Simulation summary

## ordered Ge0.5Sn0.5PbC (I-4m2)
rVV10 results
remark: doubtful: it includes the strain energy of another functional's geometry
ΔHf: 0.97 eV per atom

## Co2NiPtAl4 (Pmm2)
PBEsol results
density of states N(E) averaged over approximately EF ± 0.2 eV: 0.525 states/eV per atom
DOS spin polarization near EF: 3.21 %
VRH shear modulus G: 60.84 GPa
VRH-averaged elastic modulus E: 164.5 GPa
largest on-site spin moment: 0.520 μB
ν_VRH: 0.352

## Nb3MoCo2Cu2 (P4mm)
PBEsol results
volume: 14.0 Å3/atom

## LaY3Co2In2 (Cm), +1% biaxial strain in the (001) plane
PBEsol results
density of states N(E) averaged over approximately EF ± 0.2 eV: 0.733 states/eV per atom
strain energy: 1.367 meV/atom
⟨σ∥⟩ (tension positive): 0.977 GPa

## Fe2Co3Pt2Ni (Pmm2)
PBEsol results
volume: 11.9 Å3/atom

## Sr2ScAuO6 (Fm-3m)
HSE06 results
remark: doubtful
harmonic mean of the directional hole effective masses: 1.206 m₀

## C6H8O2 (C2/c), at 4 GPa
rVV10 results
lowest zone-centre optic mode frequency (negative when imaginary): 61.40 cm⁻¹

## CeCoSi (P4/nmm)
r²SCAN+rVV10 results
net magnetic moment μ: 0.42 μ_B/atom